Calculated properties

1. monoclinic NbGe5 (P2_1/c): DFT (r2SCAN) magnetic moment per atom 0.00 μB/atom
2. orthorhombic Co2NbSi (Pnma): DFT (r2SCAN) magnetic moment per atom 0.00 μB/atom